With r2SCAN ΔSCF on r2SCAN+rVV10 geometries, we obtain for a surface Hf atom (bonded to 6 O, and to O of the adsorbate; 1.6 Å below the adsorbate-free surface's top heavy atom) beside the adsorbed product of the step O-H* + Ir(acac)3 → O-Ir(acac)2* + Hacac on surface-hydroxylated m-HfO₂(1̄11) (2.3 OH_t and 2.3 OH_br per nm²) (adsorption density 0.76 nm⁻²) (remark: its lab check passed, but had no case like this; the product may have lower forms; less sure for a transition metal in a compound) a core-level Hf 4f7/2 binding-energy shift (relative to the substrate's own line) of 0.12 eV, an initial-state part of the Hf 4f7/2 shift (relative to the substrate's own line) of 0.14 eV and a final-state (screening) part of the Hf 4f7/2 shift (relative to the substrate's own line) of -0.02 eV.